Crystal; Symmetry; Case; Functional; Result
BiSb3Te6; -; isolated sheet; hybrid DFT (HSE06); IP 5.2 eV
TiSnBa2O6; P4/mmm; -; hybrid DFT (HSE06); calculated minimum direct energy gap 3.272 eV